Simulation summary

## Mg3Mn3O4(BO3)2 in P1
r²SCAN+U results
Bader partial charge averaged over Mg sites: 1.76 e
Bader partial charge averaged over Mn sites: 1.72 e
Bader partial charge averaged over B sites: 2.41 e
Bader partial charge averaged over O sites: -1.53 e